With LAK on r2SCAN geometries, we obtain for an O atom (bonded to 1 Ga and 3 Zn; 2.75 Å from the defect) at interstitial H (charge -1; as H on metal; nearest metals Zn at 1.8 Å, In at 2.0 Å, Zn at 2.1 Å, Ga at 3.1 Å and Ga at 3.4 Å) in non-crystalline InGaZnO4 formed by cooling at 3 kelvin per picosecond (remark: such values missed their lab check; a learned potential made the glass; usually not the lowest form at this charge; includes a lasting rearrangement of the glass) a quadrupole coupling C_Q of ¹⁷O of 2.58 MHz.